DFT-PBEsol gives Y6Ir3Co2NiZn3 (No. 44) a calculated Eg of 0.0 eV. vdW-DF3-opt1 gives the (001) surface of cubic Zr2C (Fd-3m) (9.3 Å film) a calculated Eg of 0.0 eV. N12-SX predicts that Mg2SnO4 (Cmc21) has a calculated Eg of 4.6 eV. hybrid DFT (HSE06) gives the Ir5Rh4(001) surface (No. 71) (17.1 Å thin film) a calculated Eg of 0.0 eV. DFT-PBEsol gives the B2 SmRh(110) surface (4.8 Å thin film) a calculated Eg of 0.0 eV. PBEsol+DMFT predicts that V2WMo2 (No. 166) has a calculated Eg of 0.0 eV. DFT (r2SCAN) predicts that TaCoCuAl (No. 99) has a calculated Eg of 0.0 eV. DFT-PBEsol gives PbHg3Se4 (No. 31) a calculated Eg of 0.8 eV.